Simulation summary

Crystal	Space group	Functional	Result
Sr2PrPaBi4	P2/m	r2SCAN+rVV10	E(VB) − E(VB−1) 0.04 eV
Ta2RuPt	C2/m	r²SCAN	imaginary part of the interband dielectric function at 0.5 eV 76; imaginary part of the interband dielectric function at 0.75 eV 57; imaginary part of the interband dielectric function at 1 eV 43; imaginary part of the interband dielectric function at 1.25 eV 33; imaginary part of the interband dielectric function at 1.5 eV 30; imaginary part of the interband dielectric function at 2 eV 25